Simulation summary

reaction Ru(PhEt)(chd)* → Ru(cyclo[CH2CHCHCHCHCH])(PhEt)* + H* on Ru(10-15) precovered with 5.9 O per nm², 1.69 nm² cell, PhEt: ethylbenzene, chd: 1,3-cyclohexadiene | harmonic transition-state theory on rev-vdW-DF2 (remark: this method missed its lab check on clean surfaces' barriers; a bond is so stretched that an adsorbate may be little more than its pieces; the layer rearranges into a higher form than its reference, and a lower one may exist; the search may have missed a lower arrangement of the layer; may be too fast, as any rise to the separated fragments isn't counted) | 200 °C forward rate constant, log10(k/s⁻¹): 12.4 | 300 °C forward rate constant, log10(k/s⁻¹): 12.4 | 400 °C forward rate constant, log10(k/s⁻¹): 12.5
dissociation of adsorbed Mo((CH3)3CN)2Cl2 into Mo((CH3)3CN)2Cl* plus Cl* on molybdenum ((110) facet) preloaded with 14.3 Zn per square nanometre, surface cell area 1.75 nm² | harmonic transition-state theory on RPBE//rev-vdW-DF2 (remark: an adsorbed state may be short-lived; may be too fast, as any rise to the separated fragments isn't counted; the reactant is unbound in this method, so this means little) | 200 °C forward rate constant, log10(k/s⁻¹): 12.6 | 300 °C forward rate constant, log10(k/s⁻¹): 12.6 | 400 °C forward rate constant, log10(k/s⁻¹): 12.6
reaction TiBr* → Ti* + Br* on Si/Ti-terminated C54-TiSi2(131) (axes a < b < c) | harmonic transition-state theory on optB88-vdW//rev-vdW-DF2 (remark: the same calculation in rev-vdW-DF2 missed its lab check on barriers) | 200 °C forward rate constant, log10(k/s⁻¹): 4.4 | 300 °C forward rate constant, log10(k/s⁻¹): 5.8 | 400 °C forward rate constant, log10(k/s⁻¹): 6.7 | log10 k_b (s⁻¹ per site, unit coverages) at 300 °C: 11.2
reaction Al(CH3CH(CH2)CH3)2(Cp)* → Al(CH3CH(CH2)CH3)(Cp)* + CH3CH(CH2)CH3* on Al-terminated D023-ZrAl3(110) | harmonic transition-state theory on r2SCAN+rVV10//rev-vdW-DF2 (remark: the same calculation in rev-vdW-DF2 missed its lab check on barriers) | 200 °C forward rate constant, log10(k/s⁻¹): 11.9 | 300 °C forward rate constant, log10(k/s⁻¹): 12.0 | 400 °C forward rate constant, log10(k/s⁻¹): 12.1 | log10 k_b (s⁻¹ per site, unit coverages) at 300 °C: 7.1 | log10 of the reactive uptake coefficient per gas-surface collision at T = 300 °C: 0.0